First-principles data

Q: What does r2SCAN give for a (11-20) slab of rhombohedral TaTiSi2 [No. 166] (film 3.6 angstroms in thickness)?
A: The density of states within about 0.2 eV of the Fermi energy is 0.559 states/eV per atom.

Q: What does PBEsol give for tetragonal BeCu2GeSe4 [No. 121]?
A: The density of states within about 0.4 eV of the Fermi energy is 0.185 states/eV per atom.